Calculated properties

GAM predicts that tetragonal MnAlSn (P4/nmm) (all spins aligned parallel) has a theoretical energy gap of 0.00 eV.
r2SCAN+D3(BJ) predicts that monoclinic LuSbO4 (P2_1/c) has an E_form of -2.65 eV per atom.
r2SCAN predicts that Ca2MnBiO6 (C2/m) (-2.4% uniaxial strain along [010]) has a net spin moment of 0.32 μB/atom.
LDA predicts that orthorhombic In3BiO7 (Cmcm) has a N(E) within ~0.4 eV of EF of 0.235 states/eV per atom.